{"formula": "Fr3Pu2Cl8 (francium plutonium chloride)", "sg": "P-1", "xc": "r2SCAN+rVV10", "saturation magnetization [T]": 0.27}
{"formula": "Nb3Mn5Co3Al intermetallic", "sg": "P3m1", "xc": "r2SCAN", "average volume per atom [A^3/atom]": 13.2}
{"formula": "MnFe2PtN (manganese iron platinum nitride)", "sg": "P4/mmm", "xc": "r2SCAN", "imaginary part of the interband dielectric function at 0.5 eV": 43, "imaginary part of the interband dielectric function at 0.75 eV": 28, "imaginary part of the interband dielectric function at 1 eV": 27, "imaginary part of the interband dielectric function at 1.25 eV": 23, "imaginary part of the interband dielectric function at 1.5 eV": 20, "imaginary part of the interband dielectric function at 2 eV": 16}
{"formula": "MnRhGe (manganese rhodium germanide)", "sg": "P63/mmc", "xc": "r2SCAN", "real part of the dielectric function at 633 nm": -0.59, "imaginary part of the dielectric function at 633 nm": 15}